AuPt$_8$Ac$_3$ (R3m, #160) was studied in DFT-r2SCAN, where its density equals 16.64 g/cm³, its energy above competing phases equals 6 meV/atom, its cohesive energy equals 5.92 eV/atom and its states at Fermi level equals 0.56 per eV per atom.

Within DD-RSH-CAM with spin-orbit coupling, Cd$_2$SrP$_2$ (P-3m1, #164) is found to have a calculated excess of the least direct gap over the band gap by DD-RSH-CAM of 0.00 eV.

Within DFT-r2SCAN, the (131) facet of BiSc$_4$Se$_2$ (Cmcm, #63) is found to have a surface energy of 0.78 J/m².

In$_4$Cu$_3$AgSe$_8$ (P1, #1) was studied in HSE06 with spin-orbit coupling where it matters, at 300 K, where its density-of-states mass of the holes in HSE06 equals 0.93 mₑ.

Within r2SCAN, against HSE06's band edges, Ge on Nb's site in Nb9VO25 (I-4) is found to have a defect's donor level, below the conduction-band bottom of 2.26 eV, a defect's acceptor level, above the valence-band top of 1.25 eV and a defect's deepest level, from the nearer band edge of 1.25 eV.

Within DFT-r2SCAN, the (221) facet of Ni$_4$LaSi (Cmmm, #65) (spin-paired calculation) is found to have a work function of 3.62 eV.

Within DFT-r2SCAN, interstitial He in LaNi5Ge3 (Cmcm) is found to have a binding energy of one added He atom of -2.08 eV, a volume that one added He atom takes up of 5.9 Å³ and a change of the cell's net moment with one He atom added of 0.00 μB.

Zn$_2$ScGe$_2$ (P-3m1, #164) was studied in DFT-r2SCAN, where its shear modulus equals 25 GPa and its Young's modulus equals 69 GPa.

Within DFT-r2SCAN, the (111) facet of SnAuTi$_6$ (Pm-3, #200) is found to have a surface energy of 2.00 J/m².

ZnMg$_3$O$_4$ (P-43m, #215) was studied in DFT-HSE06, where its calculated band gap equals 4.45 eV.

Within r2SCAN+rVV10, the (001) facet of Zn$_2$CdCa$_2$Se$_5$ (I-4m2, #119) is found to have a surface energy of 0.57 J/m².

Within DFT-r2SCAN, the (111) surface of C15 CaPd2 (Fd-3m) is found to have a surface energy of 1.23 J/m².

Within DFT-r2SCAN, GaZn$_2$CuTe$_4$ (I-4, #82) (spin-paired calculation) is found to have a density of 5.75 g/cm³ and a cohesive energy of 2.79 eV/atom.

HfK$_4$S$_4$ (P4$_2$/nmc, #137) was studied in DFT-HSE06, where its calculated least direct gap equals 4.27 eV.

Mg$_2$Rb$_2$S$_3$ (C2/m, #12) was studied in DFT-r2SCAN, where its density equals 2.70 g/cm³, its energy above competing phases equals 13 meV/atom and its cohesive energy equals 3.52 eV/atom.

Within r2SCAN, against HSE06's band edges, silver substituting for cadmium (Ag$_{\mathrm{Cd}}$) in Cd$_4$OS$_3$ (Pmn2$_1$, #31) is found to have a defect's acceptor level, above the valence-band top of 1.10 eV and a defect's deepest level, from the nearer band edge of 0.67 eV.

Within r2SCANh, Nb$_{16}$CdCa$_7$O$_{32}$ (Cm, #8) is found to have a calculated band gap with spin-orbit coupling of 1.62 eV, a density of 5.69 g/cm³ and an energy above competing phases of 17 meV/atom.

Zr$_2$Y$_3$Sb$_3$ (P6$_3$/mcm, #193) was studied in DFT-PBEsol, where its bulk modulus equals 90 GPa.

The (151) facet of SnAg$_3$Mg (Cmcm, #63) was studied in DFT-r2SCAN, where its adsorption energy of H2O by r2SCAN equals -0.71 eV, its adsorption energy of NH3 by r2SCAN equals -0.88 eV and its adsorption energy of H2O less that of NH3 by r2SCAN equals 0.173 eV.

Within r2SCAN+U, NbCu$_7$La$_8$O$_{24}$ (Pm-3m, #221) is found to have a magnetic moment of 0.03 μB per atom.

rock salt terbium phosphide was studied in DFT-r2SCAN (remark: 4f moments left out), where its magnetic moment equals 0.00 μB per atom.

Within r2SCAN+U, the (121) facet of MoYO$_3$ (Pnma, #62) (on: cation) is found to have an adsorption energy of CH3 on a metal or metalloid ion of 0.01 eV.

CrK$_2$O$_3$ (Cmc2$_1$, #36) was studied in DFT-HSE06, where its calculated band gap equals 2.85 eV.

Dy$_2$S$_3$ (dysprosium(III) sulfide) (Pnma, #62) was studied in DFT-HSE06 (remark: 4f levels left out), where its calculated least direct gap equals 1.30 eV. In the lab, Dy2S3 (Pnma) shows a band gap of 1.77 eV (orthorhombic).